cubic CaZrO3 (Pm-3m) was studied in DFT (PBE) (remark: doubtful), where its hole mass (harmonic mean over directions) equals 1.305 m_e.

NaLaTi2O6 (Fm-3m) was studied in DFT (PBE) (remark: doubtful), where its mean electron effective mass equals 0.58 electron masses.

Within optB88-vdW, a nanosheet of Pt3Ge5S3Se5 (remark: doubtful) is found to have a work function of 4.29 eV.

Within DFT (PBEsol), HgZn2Se3 (Immm) is found to have a lattice constant a of 3.811 Å, a lattice constant b of 5.403 Å, a lattice constant c of 11.61 Å, a density of 7.897 g/cm³, a mean distance to the nearest neighbour of 2.625 Å and a shortest distance from Se to its first shell of neighbours of 2.586 Å.

Within revPBE, hexagonal TaC (P63/mmc) (input structure: wurtzite (B4)) is found to have a density of states within about 0.2 eV of the Fermi level of 0.444 states/eV per atom and an energy relative to the rocksalt structure of 166.8 meV/atom.

rhombohedral ordered Cd0.5Zn0.5Se (R3m) was studied in vdW-DF-C09, where its lowest optical phonon at the zone centre (negative if imaginary) equals 46.08 cm⁻¹.

Within r2SCAN meta-GGA, tetragonal Lu2Si3N4O3 (P-421m) is found to have a mean electron effective mass of 0.50 electron masses.

tetragonal CaMgS2 (P4/mmm) was studied in r2SCAN meta-GGA, where its density equals 2.590 g/cm³, its mean distance to the nearest neighbour equals 2.741 Å, its lattice constant a equals 3.877 Å, its lattice constant c equals 5.482 Å and its mean distance from the Ca site to its 6 nearest neighbours equals 2.741 Å.

As measured, TiC (P63/mmc) has a = 3.06 Å (hexagonal martensite, deformation-induced martensite). As measured, TiC (cubic, Fm-3m) has a density of 4.9 g/cm³. Within DFT (PBEsol), hexagonal TiC (P63/mmc) is found to have a density of 4.207 g/cm³, a mean distance to the nearest neighbour of 2.069 Å, a lattice constant a of 3.583 Å, a lattice constant c of 4.252 Å and a mean distance from the Ti site to its 4 nearest neighbours of 2.083 Å.

In experiments on unstrained Fe (bcc, Im-3m), the density is 7.874 g/cm³ (293 K). hcp Fe (+0.5% (0001) biaxial strain) was studied in DFT (PBEsol), where its lattice constant a equals 2.439 Å, its lattice constant c equals 3.830 Å, its density equals 9.399 g/cm³, its mean distance to the nearest neighbour equals 2.377 Å, its shortest distance from Fe to its first shell of neighbours equals 2.377 Å and its longest distance from Fe to its first shell of neighbours equals 2.439 Å.

Within DFT (PBEsol), delafossite CuInO2 (+1.6% biaxial strain parallel to (11-20), zero out-of-plane strain) is found to have an energy relative to the unstrained cell of 7.225 meV/atom and a mean in-plane stress, positive in tension of 5.405 GPa.

Within DFT (PBE), monoclinic TaNbSe5 (Pm) is found to have a formation energy of -0.40 eV per atom.

Within DFT (PBEsol), rhombohedral CoNi4Si10 (R-3m) (+2% uniaxial strain parallel to [0001]) is found to have a volume of 13.0 Å³ per atom.

orthorhombic TaRuRhCo (Pmmm) (under 7.5 GPa) was studied in vdW-DF-cx, where its calculated band gap equals 0.00 eV.

TaCrN2 (P3m1) (spins ferromagnetic) was studied in DFT-LDA, where its net magnetic moment equals 0.32 μB per atom.

Within PET-OMAD-S (machine-learned potential), zinc blende GaN (F-43m) (+0.8% uniaxial strain parallel to [001]) is found to have an energy relative to the unstrained cell of 0.355 meV/atom and a uniaxial stress, positive in tension of 1.301 GPa.

trigonal ordered HgS0.5Se0.5 (P3m1) was studied in LAK, where its volume equals 29.6 Å³ per atom.

cubic Sr2AlBiO6 (Fm-3m) was studied in revTPSS, where its calculated band gap equals 0.22 eV.

orthorhombic Ta2W3Re (Cmm2) was studied in LAK (remark: doubtful: it includes the strain energy of another functional's geometry), where its formation energy equals -0.02 eV per atom.

Within r²SCAN+rVV10, Sr2CuTeO6 (Fm-3m) (remark: doubtful: a missing or small moment may come from starting with too little spin, or none) is found to have a density of states within about 0.2 eV of the Fermi level of 0.315 states/eV per atom.

Within HSE06@PBE, trigonal ordered Hg0.25Mg0.75S0.5Se0.5 (P3m1) (-3% biaxial strain parallel to (11-20), zero out-of-plane strain) is found to have a calculated band gap of 2.21 eV.

Within DFT-LDA, LuIn3 (Pm-3m) is found to have a formation energy of -0.43 eV per atom.

cubic PbZrO3 (Pm-3m) was studied in mBJ, where its hole mass (harmonic mean over directions) equals 0.619 m_e.

Within DFT (PBE), monoclinic ZrPt3Se8 (P2/m) is found to have a calculated band gap of 0.00 eV.